Calculated properties

Calculations on HZO in Pc with HSE06 (remark: doubtful: it includes the strain energy of another functional's geometry) yield an energy of mixing from HfO2 and ZrO2 in the Pca21 structure of 0.347 meV/atom.